Calculations on Nb substituting for V in VW2Si6 [I4/mmm] (1 in 4) with SCAN+rVV10 (remark: doubtful: it includes the strain energy of another functional's geometry) yield a substitution energy E_sub of 0.03 eV.
Calculations on the germania(001) surface [#62] (12.2 Å film) with r²SCAN yield a calculated bandgap energy of 1.04 eV. When bulk GeO2 (amorphous) is measured, the optical gap is 5.6 eV (absorption edge, fused glass).
With N12-SX, we obtain for neutral antisite Mo on the Te sublattice (site 2 of 5) in WMo3Se3Te5 [#1] (24-atom cell) a calculated largest eigenvalue gap in the neighborhood of the Fermi level of 0.615 eV, a calculated E_LUMO − E_HOMO of 0.615 eV, a total magnetic moment per cell of 2 μ_B and a maximum atom-resolved spin moment of 1.695 μ_B.
With rMS-RPBEl, we obtain for Mg7TiH16 [#225] a near-Fermi-level density of states (DOS, window half-width ≈ 0.4 eV) of 0.046 states/eV per atom and a maximum atom-resolved spin moment of 1.186 μ_B.
With BEEF-vdW, we obtain for substitutional S on the Si site in hexagonal chromium disilicide (1 in 18) a substitution energy E_sub of 2.55 eV.
Calculations on substitutional As on the N site (site 2 of 2) in Hf8CN4 [#166] (1 in 8) with GGA-PBEsol yield a near-Fermi-level density of states (DOS, window half-width ≈ 0.4 eV) of 0.433 states/eV per atom.
With PET-OMat-S (machine-learned potential), we obtain for a neutral N interstitial in Sr5Cu2O8 [#139] (45-atom cell, from the pure elements) a formation enthalpy of 2.50 eV.
With rVV10, we obtain for substitutional Hf on the Zr site in zirconium(IV) sulfide [#186] (1 in 8) a substitution energy E_sub of 0.03 eV.
With BEEF-vdW, we obtain for Au5Sn4 [#87] (remark: doubtful: it includes the strain energy of another functional's geometry) a formation energy from the elements of 0.02 eV per atom.
Calculations on a neutral Cr-on-Sb antisite in CrMnSb2O8 [Cmmm] (24-atom cell) with HSE (remark: not the ground state) yield a calculated E_LUMO − E_HOMO of 0.030 eV, a total magnetic moment per cell of 15 μ_B and a maximum atom-resolved spin moment of 3.496 μ_B.
Calculations on the Ti2TaNb8(100) surface [#12] (11.6 Å film) with r²SCAN yield an average nearest-neighbor distance of 2.712 angstrom, a film thickness (nucleus to nucleus) of 10.80 angstrom and a shortest nearest-neighbor distance of 2.622 angstrom.
Calculations on the PdNiCu2(10-10) surface [#166] (5.2 Å film) with r²SCAN yield a net magnetization of 0.17 μ_B/atom.
With PET-OMat-S (machine-learned potential), we obtain for CrIr3 [#59] a Hill shear modulus of 164.5 GPa, a Young's modulus (Voigt–Reuss–Hill average) of 419.1 GPa, a Poisson's ratio (Voigt–Reuss–Hill average) of 0.274, a longitudinal acoustic velocity (polycrystalline average) of 5.281 km/s, a transverse wave speed c_T in a polycrystalline solid of 2.946 km/s and a Θ_D (elastic) of 407.4 K.
Calculations on CoPt2Ni3 [P3m1] with r²SCAN yield a cell volume per atom of 12.6 Å3/atom.
With BEEF-vdW, we obtain for the Sc4NS(010) surface [#12] (8.4 Å film) a workfunction of 3.27 eV.
Calculations on Mg2BN2Br [#15] with LAK (remark: doubtful: it includes the strain energy of another functional's geometry) yield a formation energy from the elements of -1.33 eV per atom.